Simulation summary

ωB97M-V//ωB97X-D3(BJ) gives the reactant complex of the gas-phase ligand exchange NiCl2 + AlH(CH3)2 → NiHCl + Al(CH3)2Cl (triplet) (remark: not checked against measurements) an enthalpy at 298 K relative to the separated reactants of -115.8 kJ/mol.
PW6B95-D3(BJ)//ωB97X-D3(BJ) predicts that the prereaction complex for gas-phase formation of Ti(NH2NH)(CH3)Cl2 and HCl from Ti(CH3)Cl3 and N2H4 by protonolysis (singlet) (remark: not checked against measurements) has an enthalpy at 298 K relative to the separated reactants of -70.4 kJ/mol.